transition-state theory on r2SCAN+rVV10 predicts that the reaction [C2H3O2]* + AlMe2(OiPr) → Me* + [C2H3O2]AlMe(OiPr) (AlMe2(OiPr) = isopropoxodimethylaluminium) at a full inhibitor layer of acetic acid (bound by AcOH + OH* → C2H3O2* + H2O; 3.4 per nm²) on amorphous SiO2 with 4.1 OH/nm² (10 Pa gas pressure, 1.45 nm² cell) (remark: not checked against measurements; an unconfirmed saddle; one patch of a glass that a learned potential made; the slab has a lower form; with estimated vibrations) has a lg(r_net / s⁻¹) per site, competing pathways excluded, T = 150 °C of -6.2, a lg(r_net / s⁻¹) per site, competing pathways excluded, T = 250 °C of -5.4 and a lg(r_net / s⁻¹) per site, competing pathways excluded, T = 350 °C of -5.0.